First-principles data

formula & symmetry & theory & result \\
\hline
Na$_3$PuCl$_8$ & P2 & r2SCAN+U & minimum Pu–Cl interatomic distance 2.61 Å; first-neighbor distance r(Cl–Cl) 2.67 Å; minimum Na–Cl interatomic distance 2.72 Å \\
Zr5Al2Sn & I4/mcm & r2SCAN & first-neighbor distance r(Al–Al) 2.77 Å; minimum Zr–Al interatomic distance 2.88 Å; minimum Zr–Sn interatomic distance 3.05 Å \\
Ag4HgCl7 & P-1 & r2SCAN+rVV10 & minimum Hg–Cl interatomic distance 2.36 Å; minimum Ag–Cl interatomic distance 2.56 Å \\
Cu$_{3}$Pt$_{2}$Sc$_{4}$ & #164 & r2SCAN & first-neighbor distance r(Cu–Cu) 2.57 Å; minimum Sc–Pt interatomic distance 2.67 Å; minimum Sc–Cu interatomic distance 2.76 Å \\
Al$_{2}$IrNiCo$_{2}$Fe$_{2}$ & #115 & r2SCAN & minimum Co–Al interatomic distance 2.49 Å; minimum Fe–Co interatomic distance 2.49 Å; minimum Fe–Ni interatomic distance 2.49 Å; minimum Ir–Al interatomic distance 2.53 Å \\
HfCo2Ga3 & P6/mmm & r2SCAN & minimum Co–Ga interatomic distance 2.43 Å; minimum Hf–Co interatomic distance 2.88 Å \\
Rb3Ag2F9 & P-3m1 & r2SCAN & minimum Ag–F interatomic distance 2.02 Å; minimum Rb–F interatomic distance 2.98 Å \\
Au$_{4}$GeP$_{10}$ & #160 & r2SCAN & first-neighbor distance r(P–P) 2.17 Å; minimum Au–P interatomic distance 2.37 Å; minimum Ge–P interatomic distance 2.65 Å \\
C12H8O10P2W2 & P-1 & r2SCAN+rVV10 & minimum H–C interatomic distance 1.09 Å; minimum C–O interatomic distance 1.15 Å; minimum H–P interatomic distance 1.41 Å; minimum W–C interatomic distance 2.00 Å \\
Sc$_{4}$PSe$_{3}$ & #65 & r2SCAN & minimum Sc–P interatomic distance 2.56 Å; minimum Sc–Se interatomic distance 2.72 Å \\
CoWTi$_{2}$ & #123 & r2SCAN & minimum Ti–Co interatomic distance 2.63 Å; minimum Ti–W interatomic distance 2.71 Å \\
MgCoRuP2 & I-4m2 & r2SCAN & first-neighbor distance r(P–P) 2.22 Å; minimum Co–P interatomic distance 2.27 Å; minimum Ru–P interatomic distance 2.27 Å; minimum Mg–P interatomic distance 2.95 Å \\
ZnPt$_{4}$Pd$_{4}$ & #139 & r2SCAN & first-neighbor distance r(Pt–Pt) 2.70 Å; minimum Pd–Zn interatomic distance 2.71 Å \\
Sr$_{4}$GeI$_{4}$ & #12 & r2SCAN+rVV10 & minimum Sr–Ge interatomic distance 3.02 Å; minimum Sr–I interatomic distance 3.35 Å \\
Ni3Pt2Al4 & C2/m & r2SCAN & first-neighbor distance r(Ni–Ni) 2.47 Å; minimum Ni–Al interatomic distance 2.48 Å; minimum Pt–Al interatomic distance 2.54 Å \\
Fe$_{7}$MnCa$_{3}$Sr$_{5}$O$_{24}$ & #8 & r2SCAN+U & minimum Fe–O interatomic distance 1.88 Å; minimum Mn–O interatomic distance 1.89 Å; minimum Ca–O interatomic distance 2.43 Å; minimum Sr–O interatomic distance 2.49 Å \\
Na3NdTm2Se6 & C2/m & r2SCAN+rVV10 & minimum Tm–Se interatomic distance 2.83 Å; minimum Nd–Se interatomic distance 2.93 Å; minimum Na–Se interatomic distance 2.94 Å \\
Al$_{2}$NiY$_{2}$ & #71 & r2SCAN & minimum Ni–Al interatomic distance 2.47 Å; minimum Y–Al interatomic distance 3.11 Å \\
ScAg3Au12 & P4/mmm & r2SCAN & minimum Ag–Au interatomic distance 2.90 Å; first-neighbor distance r(Au–Au) 2.90 Å; minimum Sc–Au interatomic distance 2.91 Å \\
ZnInGaSe2S2 & P1 & r2SCAN & minimum Ga–S interatomic distance 2.29 Å; minimum Zn–S interatomic distance 2.34 Å; minimum Ga–Se interatomic distance 2.41 Å; minimum In–S interatomic distance 2.49 Å \\
HfCrBa$_{2}$O$_{6}$ & #139 & r2SCAN+U & minimum Cr–O interatomic distance 1.92 Å; minimum Hf–O interatomic distance 2.08 Å; minimum Ba–O interatomic distance 2.84 Å \\
SnRh$_{2}$Sb & #11 & r2SCAN & minimum Rh–Sb interatomic distance 2.59 Å; minimum Rh–Sn interatomic distance 2.64 Å \\
Sr2PdZn6 & P-3m1 & r2SCAN & first-neighbor distance r(Zn–Zn) 2.61 Å; minimum Pd–Zn interatomic distance 2.68 Å; minimum Sr–Zn interatomic distance 3.14 Å \\
Ta$_{5}$Hf & #65 & r2SCAN & first-neighbor distance r(Ta–Ta) 2.82 Å; minimum Hf–Ta interatomic distance 2.90 Å \\
SnP$_{2}$O$_{7}$ & #205 & r2SCAN & minimum P–O interatomic distance 1.50 Å; minimum Sn–O interatomic distance 2.01 Å \\
RbCrReO6 & C2 & r2SCAN+U & minimum Re–O interatomic distance 1.82 Å; minimum Cr–O interatomic distance 1.85 Å; minimum Rb–O interatomic distance 2.88 Å \\
GaFe$_{3}$C & #166 & r2SCAN & minimum Fe–C interatomic distance 1.92 Å; minimum Fe–Ga interatomic distance 2.65 Å \\
Zn$_{24}$Sc$_{5}$ & #217 & r2SCAN & first-neighbor distance r(Zn–Zn) 2.43 Å; minimum Sc–Zn interatomic distance 2.78 Å \\
ScKGe$_{2}$Cl$_{8}$ & #2 & r2SCAN+rVV10 & minimum Ge–Cl interatomic distance 2.27 Å; minimum Sc–Cl interatomic distance 2.42 Å; minimum K–Cl interatomic distance 3.06 Å \\
Sn$_{2}$In$_{3}$RhSc$_{3}$ & #189 & r2SCAN & minimum Rh–In interatomic distance 2.74 Å; minimum Sc–Rh interatomic distance 2.84 Å; minimum In–Sn interatomic distance 2.86 Å \\
Re$_{5}$Ce$_{12}$C$_{15}$ & #189 & r2SCAN & first-neighbor distance r(C–C) 1.35 Å; minimum Re–C interatomic distance 1.92 Å; minimum Ce–C interatomic distance 2.45 Å \\
Zn$_{3}$Au$_{4}$ & #148 & r2SCAN & minimum Au–Zn interatomic distance 2.69 Å; first-neighbor distance r(Au–Au) 2.75 Å \\